First-principles data

## sapphire (Al2O3), interstitial As (As(i)) diffusion, path: the lowest for long-range travel, charge -1
DFT (PBEsol) results
remark: not checked against measurements
lowest principal value of the saddle's elastic dipole less the ground state's orientation average (positive if it expands the crystal): 1.0 eV
middle principal value of the saddle's elastic dipole less the ground state's orientation average (positive if it expands the crystal): 3.9 eV
highest principal value of the saddle's elastic dipole less the ground state's orientation average (positive if it expands the crystal): 21.8 eV

## reduced-density amorphous InGaZnO4 (ρ = 4.75 g cm⁻³), O atom (neighbours Ga at 1.83 Å (which has 4 O), Zn at 1.86 Å (3 O), Ga at 1.92 Å (3 O); 2.27 Å from the defect) at an O vacancy (charge 0; the missing O was bonded to 1 In, 1 Ga and 1 Zn; nearest metals Ga at 1.5 Å, In at 1.9 Å, Zn at 2.2 Å, Ga at 3.3 Å and Ga at 3.4 Å), 1 eV smearing, energy calibration from the experimental ZnO peak position
LAK with a full core hole on r2SCAN geometries results
remark: such values missed their lab check; a learned potential made the glass
onset of the O K-edge absorption (where the cross-section reaches 0.25 Mb): 531.93 eV
centroid of the O K-edge absorption (over 528 to 548 eV): 538.65 eV
peak energy of the O K-edge absorption (1st of 2 peaks): 534.2 eV
peak energy of the O K-edge absorption (2nd of 2 peaks): 537.8 eV

## t-phase Hf0.5Zr0.5O2 (space group P42/nmc), on a (001) polar-phase template at -1% epitaxial strain, in its own energetically favored orientation, one Hf16Zr16O64 quasirandom configuration
r2SCAN+rVV10 results
effective coordination number of Hf: 6.6
mean bond length of Hf: 2.135 Å
effective coordination number of Zr: 6.7
mean bond length of Zr: 2.148 Å
effective coordination number of O: 3.3
mean bond length of O: 2.142 Å

## amorphous SiO2 with 4.1 OH per nm², etch step (*O)Si(OH)3 + H3PO4(g) → *OH + Si(OH)3(OPO(OH)2)(g) (H3PO4 breaking the last Si-O back bond; once the site has reacted with 2 H2O), at the Si that starts bonded to O at 1.61, O at 1.61, O at 1.63 and O at 1.65 Å, whose 1.63 Å bond breaks, 1.45 nm² cell
HSE06-D3(BJ)//r2SCAN+rVV10 results
remark: one patch of a glass that a learned potential made; one site of one small amorphous model; the surface is metastable, as it has a lower form
theoretical gap of the thin slab with its surface states (before the step): 7.34 eV
highest occupied level of the slab (before the step, relative to vacuum): -8.99 eV
lowest unoccupied level of the slab (before the step, relative to vacuum): -1.65 eV
theoretical gap of the thin slab with its surface states (at the transition state): 6.64 eV
theoretical gap of the thin slab with its surface states (after the step, with any gaseous product gone): 7.54 eV
highest occupied level of the slab (after the step, with any gaseous product gone, relative to vacuum): -8.97 eV